With GGA-PBEsol, we obtain for Zn diffusion along the coincidence interface of Ru(0001) with Si-terminated 3C-SiC(111) (coincidence-site match of 4:3 surface cells, θ = 30°, SiC strain 1.4%, 1.4%) (remark: the same calculation in r2SCAN missed its lab check; an idealized interface) a substitutional zinc energy relative to the most stable zinc state there of 0.00 eV, an energy of the Zn–vacancy pair on the Ru lattice sites above the Zn ground-state configuration there of 1.85 eV and a relative energy of the Zn interstitial or interstitialcy, referenced to the most stable Zn state there of 3.15 eV.

With GGA-PBEsol, we obtain for diffusive transport of zinc in the bulk of molybdenum (remark: the same calculation in r2SCAN missed its lab check) a substitutional zinc energy relative to the most stable zinc state there of 0.00 eV and an energy of the Zn–vacancy pair on the Mo lattice sites above the Zn ground-state configuration there of 2.82 eV.

With RPBE, we obtain for Zn diffusion along the (10-11)[1-210] symmetric tilt grain boundary in hcp Ru (remark: the same calculation in r2SCAN missed its lab check) a substitutional zinc energy relative to the most stable zinc state there of 0.00 eV and an energy of the Zn–vacancy pair on the Ru lattice sites above the Zn ground-state configuration there of 1.80 eV.